compound, system, functional, bond-averaged d(Al–host) for Al in the surface atomic layer [Å], avg. Al-host bond length (Al in atomic layer 3) [Å], average bond length between Al and its host neighbors in the fifth atomic layer [Å]
clean InP(111)A-2×2, "neutral Al atom on In's site, 1.80 nm² cell", r2SCAN+rVV10, 2.35, 2.39, 2.40